Computed values

At the PW91 level, NiCoSi2 in P2_1 shows a density of states within about 0.2 eV of the Fermi energy of 0.402 states/eV per atom.

According to PBEsol, a (110) film of FeCo (thickness ~12 Å, Ru replacing the outermost Fe atoms) has a density of states at the Fermi level of 0.809 states/eV per atom, a spin polarization ratio near the Fermi energy of -40.10 % and a maximum local spin moment of 2.815 μB.

At the PBEsol level, a LiMgPdSn-type AlCoFeV(110) slab (film thickness 4.0 Å) shows a specific surface energy of 2.5 J m⁻².

According to r²SCAN+rVV10, a neutral O vacancy (next to 1 Al, 1 Sc and 2 Y) in Y2ScAlO6 in R3 (40-atom cell, from the pure elements) has a defect formation energy of 7.1 eV.

According to HSE06, a sheet of Bi2Te3 in R-3m (2 layers) has an ionisation energy of 5.2 eV. Experimentally, Bi2Te3 (R-3m) has an ionisation energy of 5.3 eV (photoemission threshold).

At the LDA level, a sheet of α-GeSe in Pnma (1 layer) (remark: doubtful) shows a direction-averaged hole mass mh (harmonic mean) of 0.127 m_e.

According to PBE, Cl_O in Y2CO in R-3m (1/7 substitution) (remark: doubtful: the average over energy may be far from the value at the Fermi level itself, and can even change the other way) has a density of states within about 0.4 eV of the Fermi energy of 0.109 states/eV per atom.

According to PBEsol, a tetragonal germanium(IV) oxide(101) slab (film thickness 4.8 Å) has an ionisation energy of 9.0 eV.

At the PBEsol level, a NiPd2RuGe2(001) slab in P-4m2 (film thickness 19.2 Å) shows an average nearest-neighbor distance ⟨dNN⟩ of 2.454 Å, a geometric slab thickness excluding atomic radii of 17.11 Å and a shortest interatomic distance of 2.420 Å.

At the PET-OMat-S+D3(BJ) (machine-learned potential) level, Zn2Cd2Se3S in Fmm2 shows an arithmetic mean of the Voigt and Reuss shear moduli of 20.59 GPa, a Hill-averaged Young's modulus of 55.25 GPa, a Γ-point frequency of the computational cell's topmost phonon branch of 281.1 1/cm and an energy of mixing ΔE_mix (reference states: CdZnS2 and CdZnSe2, both in space group P-4m2) of 2.957 meV per atom.

At the r2SCAN level, a neutral O vacancy (4-fold site) in LaBi2FeO6 in R3 (30-atom cell, from the pure elements) (remark: doubtful: it includes the strain energy of another functional's geometry) shows a defect formation energy of 3.8 eV.

According to PBE+D3(BJ), ReMo2TiS8 in Pmm2 has a density of states within about 0.4 eV of the Fermi energy of 0.445 states/eV per atom.

According to PBEsol, Pb4TeS3 in Pm-3m has a bulk modulus B of 55 GPa.

According to PBE, Si2GeSn in P3m1 (remark: doubtful) has a density of states within about 0.4 eV of the Fermi energy of 0.087 states/eV per atom.

At the PBE level, an alpha-elemental tin(111) slab (H-terminated 15.1 Å slab) (remark: doubtful: it includes the strain energy of another functional's geometry) shows a surface formation energy with respect to the bulk and H2 molecules of 0.335 J m⁻².

At the PBE level, a GaRhLi2(110) slab in F-43m (film thickness 8.4 Å) shows a density of states within about 0.2 eV of the Fermi energy of 0.437 states/eV per atom.